Crystal, Symmetry, System, Functional, Remark, Result
ScGaO3 (scandium gallium oxide), Cm, "Cd substitutional on Sc (Cd_Sc) (6-fold site), sublattice concentration 1/6", GGA-PBE, -, net spin moment of the cell 1 μB; largest spin moment on one atom 0.174 μB
PtPdGe2 (platinum palladium germanide), Pmn21, "(100) face, d_slab = 9.1 Å", PW91, doubtful: it includes the strain energy of another functional's geometry, surface energy 1.15 J/m2
baddeleyite (zirconium dioxide), -, -, GGA-PBEsol, -, shortest distance between two atoms 2.050 Å
MoS2, -, sheet, GGA-PBE, -, ionization energy 5.93 eV
α-titanium, P63/mmc, "substitutional Mg dopant (Mg_Ti), doped with 6.25% magnesium", WC, -, density of states within about 0.4 eV of the Fermi level 1.263 states/eV per atom
Al5PAs3Sb, Cm, "neutral As-site vacancy (V_As) (site 3 of 3), 30-atom supercell", GGA-PBE, -, mean outward shift of the defect site's first shell of neighbours -0.328 Å; largest shift of a host atom 0.588 Å
intermetallic Ir2RhAl3, P-3m1, -, GGA-PBE, -, "resistivity times mean free path, ρλ (along c) 19.74 10⁻¹⁶ Ω m²; energy of mixing from IrAl and RhAl in the Pm-3m structure -1.803 meV/atom"
Ta3Sn, Pm-3n, "Hf substituting for Ta, 4.17% Hf", GGA-PBEsol, -, lattice constant a 5.272 Å; mean distance from the doped site to its 14 nearest neighbours 3.085 Å; change in volume per atom 0.479 %